First-principles data

Q: What does PBEsol ΔSCF on r²SCAN+rVV10 geometries give for a C atom (in C4H12N2Si; bonded to 3 H and N; one of 4 alike) of reacted SiH2(NMe2)2 (split into C4H12N2Si (on Al and Ru) and 2 × H (on Ru)) on clean RuAl(110) (coverage 1.00 × 10¹⁴ cm⁻²) (remark: not checked against measurements; other products may be lower; the hole is probably overscreened in this small cell; a charge-transfer final state, so the main line may lie higher)?
A: The core-level C 1s binding-energy shift (relative to C bonded to 3 H and N in gaseous SiH2(NMe2)2, after adding the adsorbate-free surface's work function) is -0.70 eV.

Q: What does r²SCAN+rVV10 give for Hf(NEtMe)4 adsorbed on Si(111), with one H on each top Si atom (coverage 0.65 per nm², intact)?
A: The total Bader charge summed over the adsorbate atoms, net of nuclear charge is -0.01 e and the adsorbate-induced shift of the vacuum level is -0.12 eV.

Q: What does PBE0-D3(BJ) on r²SCAN+rVV10 geometries give for the reaction Sr-O + H2O → Sr-OH + H-O of one molecule with one Sr-O bond in amorphous-phase SrTiO₃ (at one 2.41 Å bond picked for a low product, with the attacked Sr bonded to 7 O, and the leaving O to 1 Ti and 3 Sr at angles of 98°, 112° and 116° to the bond) (remark: not checked against measurements; a learned potential made the glass; other bonds change too; the search is unsure in glasses with a metal)?
A: The pre-reactive complex energy relative to the separated reactants (free molecule and empty glass) is -1.23 eV.

Task: estimate the rev-vdW-DF2 result for the reaction Ru(chd)(CO)3* → Ru(cyclo[CH2CHCHCHCHCH])(CO)3* + H* on Ru(0001) precovered with 7.5 H per nm² (1.59 nm² cell, chd: 1,3-cyclohexadiene) (remark: this method missed its lab check on clean surfaces' barriers).
Answer: activation energy from the adsorbed reactant 0.63 eV, TS energy vs. gas-phase reactant -2.89 eV and ΔE_a,app (covered − clean), with gas-phase reference states 0.30 eV